Simulation summary

orthorhombic perovskite zinc metagermanate, point defect Fe_Zn, 1 in 8 by DFT-PBEsol => substitutional energy 1.41 eV
Rb3MgH5 (I4/mcm, No. 140), point defect Na_Rb (8-fold site), 1 in 12 by SevenNet-l3i5 (machine-learned potential) => substitutional energy 0.30 eV
rocksalt zirconium carbide (Fm-3m, No. 225), point defect Sb_Zr, 1 in 16 by optB88-vdW (remark: doubtful: it includes the strain energy of another functional's geometry) => substitutional energy 6.62 eV
LaBiTe (P4/nmm, No. 129), point defect I_Te, 1 in 8 by MS2 (remark: doubtful: it includes the strain energy of another functional's geometry) => substitutional energy -0.45 eV
Ba2Ti5O9 (P4/mmm, No. 123), point defect La_Ba, 1 in 4 by PET-OMAD-S (machine-learned potential) => substitutional energy 1.23 eV
Pb4SnS3Se2 (Imm2, No. 44), point defect Ge_Pb (site 4 of 4), 1 in 12 by r2SCAN+SOC (remark: doubtful: it includes the strain energy of another functional's geometry) => substitutional energy 0.92 eV
wurtz-stannite copper zinc silicon sulfide, point defect Sb_Cu, 1 in 8 by DFT-PBEsol => substitutional energy 3.12 eV
Ag9Al2Sn (P4/mmm, No. 123), point defect Ni_Al, 1 in 4 by DFT-PBEsol => substitutional energy 1.07 eV
Ca5Zn2Al (Fmmm, No. 69), point defect Hg_Zn, 1 in 8 by r2SCAN+SOC (remark: doubtful: it includes the strain energy of another functional's geometry) => substitutional energy -0.88 eV
Hf3Ge3N8 (C2, No. 5), point defect Al_Ge (site 1 of 2), 1 in 6 by PET-OMat-S (machine-learned potential) => substitutional energy -1.81 eV
Pt5GaBi (P4/mmm), As substituting for Bi, 1 in 4 by DFT-PBEsol => substitutional energy -0.12 eV
La2Zr2GeO9 (C2/m), S substituting for O (site 7 of 7), 1 in 18 by AM05 (remark: doubtful: it includes the strain energy of another functional's geometry) => substitutional energy 3.17 eV
rocksalt indium phosphide, point defect Al_In, 1 in 16 by MACE-MPA-0 (machine-learned potential) => substitutional energy -0.57 eV
Zr6FeSb2 (P31m, No. 157), point defect Sc_Zr (14-fold site), 1 in 18 by SevenNet-l3i5 (machine-learned potential) => substitutional energy 0.12 eV
A15 triniobium tin, point defect Zr_Nb, 1 in 24 by N12 (remark: doubtful: it includes the strain energy of another functional's geometry) => substitutional energy 0.03 eV
chalcopyrite silver aluminium selenide, point defect Pd_Ag, 1 in 10 by r2SCAN+D3(BJ) (remark: doubtful: it includes the strain energy of another functional's geometry) => substitutional energy 0.79 eV
L12 NbRu3 (Pm-3m), Al substituting for Ru, 1 in 24 by DFT-PBEsol (remark: doubtful) => substitutional energy -1.00 eV
M-fergusonite lutetium niobate, point defect Mn_Lu, 1 in 4 by DFT-HSE06 => substitutional energy 6.43 eV
Ni3GeS2Se2 (C2, No. 5), point defect Au_Ni (site 2 of 2), 1 in 12 by DFT-PBEsol => substitutional energy 0.98 eV
tetragonal double perovskite Cs2AgAuCl6, point defect I_Cl (next to 1 Ag), 1 in 24 by DFT-PBEsol => substitutional energy 0.64 eV
MnGaGe (P4/nmm, No. 129), point defect Re_Ga, 1 in 8 by DFT-r2SCAN => substitutional energy 0.91 eV
Zn2Si3O8 (C2/m, No. 12), point defect Ga_Zn, 1 in 6 by DFT-r2SCAN => substitutional energy 1.85 eV
L12 Fe3Ga (Pm-3m, No. 221), point defect Bi_Ga, 1 in 8 by DFT-PBEsol => substitutional energy 2.40 eV
Fe2P2O7 (C2/m), Sb substituting for P, 1 in 6 by DFT-HSE06 (remark: doubtful: it includes the strain energy of another functional's geometry) => substitutional energy 5.99 eV
Bi3Sb3S4Te5 (P1, No. 1), point defect Mg_Bi (next to 3 S and 3 Te), 1 in 6 by HSE06+D3(BJ) => substitutional energy -1.53 eV
VS (P-6m2), Ti substituting for V, 1 in 18 by DFT-PBEsol => substitutional energy -1.02 eV
Hf2Ti2CN3 (P4/mmm, No. 123), point defect Si_C, 1 in 4 by DFT-r2SCAN => substitutional energy 4.02 eV
MgNiAu6 (P4/mmm, No. 123), point defect Ca_Mg, 1 in 4 by DFT-HSE06 => substitutional energy 0.03 eV
chalcopyrite zinc tin phosphide (I-42d, No. 122), point defect Pt_Sn, 1 in 10 by DFT-PBEsol => substitutional energy 0.95 eV
zinc molybdate (P2/c, No. 13), point defect Ag_Zn, 1 in 4 by DFT-PBEsol => substitutional energy 3.45 eV
cubic perovskite BaNbO3 (Pm-3m, No. 221), point defect Re_Nb, 1 in 8 by rVV10 (remark: doubtful: it includes the strain energy of another functional's geometry) => substitutional energy 3.51 eV
Cd5Zn2Se7 (Cm, No. 8), point defect As_Se (site 1 of 7), 1 in 21 by DFT (LDA) (remark: doubtful: it includes the strain energy of another functional's geometry) => substitutional energy 1.81 eV